Calculated properties

monoclinic Ta2Se3(10-1)/tetragonal InGaP2(100) [zincblende (110)] junction
functional: r²SCAN+rVV10
shortest interatomic distance across the interface: 3.05 Å
interface dipole potential: 0.0247 eV

AlGaSb (68.75% Al)/AlSb heterostructure on InAs(001)
functional: HSE06 + SOC
conduction band offset of AlSb with respect to Al0.6875Ga0.3125Sb: -0.0247 eV
valence band offset of Al0.6875Ga0.3125Sb with respect to AlSb: 0.146 eV
calculated band gap E_g of Al0.6875Ga0.3125Sb: 1.30 eV
calculated band gap E_g of AlSb: 1.42 eV

MgCl2 on WS2
functional: r²SCAN+rVV10
E_b: 12.3 meV/Å^2
interlayer separation: 3.44 Å
interface dipole energy: -0.0868 eV

orthorhombic SrZnO2(001)/cubic Si(111) junction
functional: r²SCAN+rVV10
ideal work of separation (W_sep): 2.16 J/m^2
shortest interatomic distance across the interface: 1.73 Å
interface dipole potential: -1.91 eV

orthorhombic PtGe(101)/hexagonal SrCuAs(11-20) interface
functional: r²SCAN+rVV10 with HSE06 band edges
remark: this method failed a lab check: a barrier's change between two metals on one substrate
electron Schottky barrier: 0.545 eV
hole Schottky barrier: -0.0207 eV

Lu on SiGe(110)
functional: r²SCAN with HSE06 band edges
electron Schottky barrier: 0.479 eV
hole Schottky barrier: 0.555 eV

P63/mmc MoS2(0001) on Pm-3m K3OI(100)
functional: r²SCAN+rVV10 with HSE06 band edges
valence band offset of MoS2 with respect to K3OI: -0.427 eV
conduction band offset of MoS2 with respect to K3OI: -1.34 eV

rhombohedral Ag3AsSe3(11-20) grown on hexagonal CdBr2(0001) [4H polytype]
functional: r²SCAN+rVV10 with HSE06 band edges
valence band offset of Ag3AsSe3 with respect to CdBr2: 2.85 eV
conduction band offset of Ag3AsSe3 with respect to CdBr2: 0.305 eV

Ag(001) on BaO(110) (rock salt structure)
functional: r²SCAN+rVV10 with HSE06 band edges
electron Schottky barrier: 0.950 eV

Fd-3m LiZn(111) on Fd-3m LaNi2(100)
functional: r²SCAN+rVV10
shortest interatomic distance across the interface: 2.24 Å

P42/mnm Bi2MgO6(110) on Fm-3m NaCl(110)
functional: r²SCAN+rVV10
ideal work of separation (W_sep): 0.682 J/m^2
shortest interatomic distance across the interface: 2.36 Å
interface dipole potential: 1.41 eV

hexagonal SrAgP(0001) grown on tetragonal Sr4As2O(101)
functional: r²SCAN+rVV10 with HSE06 band edges
valence band offset of SrAgP with respect to Sr4As2O: 1.13 eV
conduction band offset of SrAgP with respect to Sr4As2O: 0.321 eV

tetragonal Hf5Te4(100)/orthorhombic Ca2SiO4(010) junction
functional: r²SCAN+rVV10
remark: this method failed a lab check: work of separation
ideal work of separation (W_sep): 0.747 J/m^2

Pm-3m YPt3(111) on Cmcm Zr3AlN(001)
functional: r²SCAN+rVV10
ideal work of separation (W_sep): 3.82 J/m^2
shortest interatomic distance across the interface: 2.43 Å
Φ(YPt3) − Φ(Zr3AlN): 0.449 eV

tetragonal TiAlN2(110) [rock salt (100)]/cubic CdS(110) junction, lattice match 2
functional: r²SCAN+rVV10
shortest interatomic distance across the interface: 2.34 Å
interface dipole potential: -2.06 eV

cubic Ag(111)/cubic Ca2Nb2O7(110) junction
functional: r²SCAN+rVV10
remark: this method failed a lab check: work of separation
ideal work of separation (W_sep): 0.458 J/m^2